DFT results

A Zr_Hf center in monoclinic hafnium(IV) oxide (in its lowest form at each charge) was studied in DD-r²SCAN (remark: not checked against measurements), where its charge-state -1 relaxation volume, Fermi level pinned to the valence band edge equals 5.0 Å³ and its relaxation volume (charge state -1, electron reservoir at the CBM) equals 3.7 Å³.

Within r²SCAN+rVV10, a top Al atom (originally bonded to 5 F) carrying 1 H (the surface has 1 F fewer) on α-AlF₃ (11-20) surface (1.39 nm² cell) is found to have a Bader charge on Al of 2.54 e, a Δz(Al), outward positive of 0.08 Å, a shortest Al–surface bond length of 1.79 Å and a residual coordination number of the Al atom to the surface of 4.

An In atom (neighbours O at 2.07, 2.09, 2.12, 2.17 and 2.35 Å; nearest metal Zn at 2.95 Å; 4.14 Å from the defect) at an O vacancy (charge +1; the missing O was bonded to 4 In; nearest metals In at 1.9 Å, In at 2.1 Å, In at 2.1 Å, In at 2.5 Å and Zn at 3.2 Å) in a-In–Ga–Zn–O with cation ratio In:Ga:Zn = 5:1:3 was studied in HSE06 on r²SCAN geometries (remark: a learned potential made the glass; the structure isn't a minimum in HSE06; it may ionize in a larger cell; this form is never the stable one in HSE06), where its s-like net spin within the atom's PAW radius equals 0.003 electrons, its p-orbital spin population in the atom's PAW sphere equals 0.002 electrons and its net spin of d character in the atom's projector augmented-wave sphere equals 0.001 electrons.

A S_O center in monoclinic zirconium(IV) oxide (on the O site with 3 Zr neighbours at a mean 2.09 Å, net spin 0 μB at charge 0 and 1 μB at charge -1) was studied in DD-r²SCAN, where its configuration-coordinate difference ΔQ between the q = 0 and q = -1 equilibrium geometries equals 1.78 amu^½ Å and its maximum atomic displacement between charge states 0 and -1 equals 0.18 Å.

Within r²SCAN on HSE06 geometries, the F_C–N_C complex in 4H-carborundum (4H polytype, charge -1, spin 1/2, on the hexagonal site of C and the quasi-cubic site of C, about C1 symmetry, nucleus: C with 4 Si at 1.85 to 1.88 Å, 1.88 Å from the atom with the most spin) is found to have an atomic spin population (Voronoi partitioning) of 0.043 electrons.

Within HSE06 hybrid DFT, Ga on Zn's site next to N on O's site in InGaZnO4 [P2/m] (Ga and Zn ordered in rows, charge +1, spin 1/2, on the O site with 2 Ga and 2 Zn at a mean 2.03 Å, about Cs symmetry, nucleus: O with 2 Ga at 1.89 to 2.17 Å and 2 Zn at 1.96 to 1.99 Å, 2.79 Å from the atom with the most spin, mean of 2 alike) is found to have a ¹⁷O A-tensor eigenvalue of smallest magnitude of -5.70 MHz, an oxygen-17 hyperfine interaction tensor eigenvalue with the middle absolute value of -5.90 MHz, a ¹⁷O A-tensor eigenvalue of largest magnitude of -22.4 MHz and a core correction A1c to the ¹⁷O Fermi-contact hyperfine coupling of 4.25 MHz.

An O atom (neighbours Ga at 1.84 Å (which has 4 O), Ga at 1.85 Å (4 O), In at 2.12 Å (6 O)) in amorphous In-Ga oxide (In:Ga = 1:1) (defect-free, quenched sample 1, 1 eV broadening, energy scale calibrated to ZnO's measured peak) was studied in r²SCAN with a full core hole (remark: not checked against measurements; a learned potential made the glass), where its O K-edge absorption cross section at the 1st of 3 peaks equals 0.78 Mb, its O K-edge absorption cross section at the 2nd of 3 peaks equals 0.93 Mb and its absolute height of the 3rd of 3 oxygen K-edge absorption peaks equals 0.89 Mb.

Within rev-vdW-DF2, the band of the rock of CH2 bonded to C and Si (mixed with the antisymmetric Si-O stretch of O bonded to C and Si; the higher in wavenumber of 2 such; one mode per cell) at the reacting site after the step O-H* + Si(nPr)(OMe)3 → O-Si(nPr)(OMe)2* + MeOH on (101)-oriented alpha-cristobalite SiO₂ with 4.9 Q3 Si-OH surface sites per nm² (1.6 nm² cell) (remark: such values missed their lab check in r2SCAN+rVV10; the product may have lower forms) is found to have a harm. freq. of 799 1/cm.

The ligand transfer O* + COCl2 → O-COCl* + Cl*, which hands Cl to a top Mo atom (originally bonded to 6 O) on adsorbate-free α-MoO₃(010) (1.29 nm² cell) was studied in r²SCAN+rVV10 (remark: the slab may be too thin), where its length of the newly formed Cl-Mo bond in the product equals 2.38 Å and its length of the newly formed C-O bond in the product equals 1.33 Å.

the aqueous cleavage of the Si-O bond of SiF3-OSi(OH)3 (a cluster model of SiO2) by H2SO4 (3 further explicit waters, etchant at 1 mol/L, its parts already together, associative path) was studied in LC-ωPBE-D3(BJ)/SMD//B3LYP-D4 (remark: this method missed its lab check; in ωB97M-V/SMD it lies below a neighboring minimum, so is no barrier from that side), where its relative Gibbs energy of the third transition state (hydrogen transfer, 25 °C, separated reactants = 0) equals 42.0 kJ/mol.

Within transition-state theory on r²SCAN+rVV10, the etch step *Mo + *Br → MoBr(g) (the Mo is an adatom, and takes Br from the terrace) on Mo(110) with 0.9 Br per nm² on its terrace (1.12 nm² cell) (remark: not checked against measurements; a higher saddle may lie on the way; a lower path may exist; the products lie above the transition state) is found to have a base-10 logarithm of the rate constant over the barrier, in s⁻¹, at 25 °C of 4.4, a base-10 logarithm of the rate constant over the barrier, in s⁻¹, at 250 °C of 7.9 and a base-10 logarithm of the rate constant over the barrier, in s⁻¹, at 600 °C of 9.8.

The reaction HfCl4 → HfCl3* + Cl* at a full inhibitor layer of butanethiol (bound by BuSH + OH* → C4H9S* + H2O; 5.6 per nm²) on Cu2O(100) with 5.6 bridging OH per nm² (a model of copper's native oxide) (1.43 nm² cell) was studied in r²SCAN+rVV10 (remark: not checked against measurements; from a constrained structure, not a true saddle), where its TS energy relative to separated reactants equals 3.22 eV, its activation barrier from the adsorbed state equals 3.55 eV and its transition-state energy difference between the inhibited and uninhibited surfaces (inhibited − uninhibited, each at its best site) equals 4.45 eV.

single Re adatom on a free-standing h-BN monolayer containing a single N vacancy was studied in HSE06+rVV10 on r²SCAN+rVV10 geometries (remark: the same calculation in r2SCAN+rVV10 missed its lab check), where its relative energy of the deepest site (zero: adatom on pristine sheet) equals -5.12 eV and its transition-state energy for passing through the sheet, relative to an adatom on the pristine sheet equals -1.26 eV.

the adsorbed N(CH₃)₂ species on the N-terminated (10-11) facet of ε-phase TaN was studied in r²SCAN+rVV10//rev-vdW-DF2 (remark: the same calculation in rev-vdW-DF2 missed its lab check), where its formation energy relative to CH₄(g), NH₃(g) and H₂(g) equals 0.14 eV.

An O atom (bonded to 3 Ga; 3.15 Å from the defect) at interstitial H (charge -1; as a hydroxyl; nearest metals Ga at 2.4 Å, Zn at 2.6 Å, Zn at 2.6 Å, In at 2.8 Å and Ga at 2.9 Å) in a-In–Ga–Zn–O with cation ratio In:Ga:Zn = 2:2:1 was studied in r2SCAN meta-GGA (remark: such values missed their lab check; a learned potential made the glass; it may ionize in a larger cell; metals trap two of the electrons, and in HSE06 such forms are almost never as stable as charge +1), where its ¹⁷O QCC (C_Q) equals 4.67 MHz and its asymmetry ηQ of the quadrupole coupling tensor equals 0.42.

Within r²SCAN+rVV10, a C atom (in C5H9O2; bonded to 3 H and C; one of 2 alike) of reacted acetylacetone (enol) (turned into C5H9O2 (with H from the slab, on Si)) on H–Si(100)(2×1) with one Si–H bond per dimer atom (coverage 0.85 per nm²) (remark: other products may be lower) is found to have a length of the C–H bond of 1.09 Å, a d_C-C of 1.52 Å and a height above the topmost non-hydrogen atom of the adsorbate-free surface of 2.8 Å.

Mo(CO)6 adsorbed on a full inhibitor layer of 1,2,4-triazole (bound by triazole + OH* → C2H2N3* + H2O; 2.7 per nm²), less one molecule per cell, on amorphous Al₂O₃ with 7.2 OH/nm² (1.11 nm² cell) was studied in r²SCAN+rVV10 (remark: one patch of a glass that a learned potential made; the slab has a lower form), where its minimum interatomic distance between O of the adsorbed molecule and H of the substrate surface equals 2.36 Å, its vertical distance of the precursor's Mo above the undisturbed layer's highest heavy atom equals 0.9 Å and its Bader charge of the adsorbate equals -0.04 e.

Within transition-state theory on optB88-vdW//r²SCAN+rVV10, the reaction [C4H9O3P]H* + HfCl4 → [C4H9O3P]HfCl3* + HCl at a full inhibitor layer of butylphosphonic acid (bound by BuPO3H2 → PC4H10O3* + H*; 3.8 per nm²) on bare C54-TiSi₂(001) slab (1.57 nm² cell, gas at 10 Pa) (remark: not checked against measurements; the slab has a lower form; with estimated vibrations) is found to have an Arrhenius parameter Ea for the rate constant from the adsorbed state at 250 °C of 0.61 eV, a base-10 logarithm of the unimolecular rate constant from the adsorbed state in s⁻¹ at 250 °C of 7.2 and a log10 of the fraction of impinging molecules that react at 250 °C of 0.0.

interstitial oxygen in amorphous Ga₂O₃ (at a site where it rests at charge 0 as a peroxide ion, with O bonded to Ga at 1.89 Å, Ga at 2.02 Å, and O bonded to Ga at 1.88 Å, Ga at 2.05 Å, Fermi level at the conduction band minimum, against ½O2) was studied in HISS (remark: a learned potential made the glass; not checked against measurements, and a related check on crystals missed; a single hole may be bound too weakly; one site in one model), where its defect formation energy E^f[X^q] for q = -1 equals -0.15 eV.

Within r2SCAN meta-GGA, a Ga atom (bonded to 5 O at 1.83 to 2.25 Å) in a-In–Ga–Zn–O with cation ratio In:Ga:Zn = 2:1:1 (defect-free, quenched sample 6) (remark: such values missed their lab check; a learned potential made the glass) is found to have a nuclear quadrupole coupling constant C_Q of ⁷¹Ga of 21.4 MHz and an asymmetry ηQ of the quadrupole coupling tensor of 0.36.

The reaction [CH3O]* + Mo(NtBu)2(NMe2)2 → NMe2* + [CH3O]Mo(NtBu)2(NMe2) (Mo(NtBu)2(NMe2)2 = bis(tert-butylimido)bis(dimethylamido)molybdenum) at a full inhibitor layer of trimethoxy(propyl)silane (bound by Si(nPr)(OMe)3 → SiC5H13O2* + CH3O*; 1.7 per nm²), less one molecule per cell, on bare TiN(100) (1.78 nm² cell, gas at 10 Pa) was studied in transition-state theory on r²SCAN+rVV10 (remark: not checked against measurements; from a constrained structure, not a true saddle; in the adsorbed product the ligand only bridges to the surface; the constraint may raise the top; the products lie above the transition state; the separated products may be too high; with estimated vibrations), where its base-10 logarithm of the per-site net rate in s⁻¹ at 150 °C, assuming no competing reactions equals -7.0, its base-10 logarithm of the per-site net rate in s⁻¹ at 250 °C, assuming no competing reactions equals -7.1 and its base-10 logarithm of the per-site net rate in s⁻¹ at 350 °C, assuming no competing reactions equals -7.1.

gaseous Ru(NH2)2⁺ (doublet, cation of: diamidoruthenium) was studied in r²SCAN-D4//ωB97X-D3(BJ), where its quartet–doublet electronic energy gap (EQ − ED) equals 0.10 eV.

CH₃C(O)CHC(O)CO/Cu(111) was studied in rev-vdW-DF2, where its q_ads (Bader) equals -0.82 e, its adsorption-induced work function shift Δφ for a surface area of 0.9 nm² per adsorbate equals -0.27 eV and its ω_max of the adsorbate (harmonic) equals 3057 1/cm.

a single F-for-O substitution in an amorphous oxide with cation composition In:Ga:Zn = 4:2:3 (charge +1, as a fluoride ion, with F bonded to In at 2.16 Å, In at 2.26 Å, In at 2.28 Å) was studied in r2SCAN meta-GGA (remark: a learned potential made the glass), where its highest harmonic frequency from a partial Hessian of the defect atoms only equals 386 1/cm and its net Bader charge of that fluorine atom equals -0.80 e.

An O atom (in C5MoO5; bonded to C, and to W of the surface) of the adsorbed product of the step Mo(CO)6 → Mo(CO)5* + CO* on bare W(110) slab (coverage 0.88 per nm²) was studied in r²SCAN+rVV10 (remark: the product may have lower forms), where its length of the O–C bond equals 1.31 Å, its d(O–W_surf) equals 2.06 Å and its height above the topmost non-hydrogen atom of the adsorbate-free surface equals 2.1 Å.

The reaction Ta(NtBu)(NMe2)3 → C10H26N4Ta* + H* (by C-H scission; Ta(NtBu)(NMe2)3 = (tert-butylimido)tris(dimethylamido)tantalum) on Ru(0001) (clean surface) (1.01 nm² cell) was studied in optB88-vdW//r²SCAN+rVV10 (remark: not checked against measurements), where its reaction energy before product desorption, relative to the separated reactants equals -3.63 eV.

CH₂C(CH)OH/Ni(111) was studied in r²SCAN+rVV10//rev-vdW-DF2 (remark: the same calculation in rev-vdW-DF2 missed its lab check), where its formation energy relative to CH₄(g), H₂O(g) and H₂(g) equals 3.28 eV.

Within RPBE on rescaled rev-vdW-DF2 geometries, Al-doped Nb(110) (one substitutional Al in the topmost layer) (remark: the same calculation in rev-vdW-DF2 missed its lab check on pure metals) is found to have a substitution energy E_sub (Al on the Nb site, elemental solid reference states) of -0.94 eV and a ΔE_seg (this site minus the equivalent site at 4.6 Å depth) of -0.25 eV.

Within r2SCAN meta-GGA, MoSi2 [I4/mmm] (C11b structure, in shear on (013) along [100], other stresses relaxed) is found to have a strain energy at 1.4% shear strain of 1.7 meV per atom, a strain energy at 3.5% shear strain of 10.7 meV per atom, a strain energy at 7% shear strain of 42.2 meV per atom, a strain energy at 10.5% shear strain of 93.2 meV per atom, a strain energy at 14% shear strain of 161.1 meV per atom and a strain energy at 17.5% shear strain of 241.9 meV per atom.

Within ωB97X-D3(BJ), gaseous InH(NEt2) (name: (diethylamido)hydridoindium) is found to have an In(center)–H(ligand) distance of 1.764 Å, an In–N distance of 2.037 Å and a θ_H-In-N of 112 °.

Within harmonic transition-state theory on rev-vdW-DF2, the reaction CH3CHCH2* → CH2CHCH2* + H* on Ir(211) precovered with 3.7 O per nm² (1.09 nm² cell) (remark: this method missed its lab check on clean surfaces' barriers; the barrier may be too high, as the path starts above the reactants' lowest state; any barrier to entering the layer is left out) is found to have a log10(reaction probability per collision from the gas) at 300 °C, site blocking by the layer ignored of 0.0.

An Alᵢ center in 2H-moly disulfide (in the growth that favours it most, with chemical potentials relative to the elements of -1.21 eV for Al) was studied in r²SCAN+rVV10 with HSE06 band edges + a hydrogenic model with r²SCAN's band mass (remark: a lower state may be missing; not checked against measurements), where its formation energy at the VBM for charge state 0 equals 3.08 eV.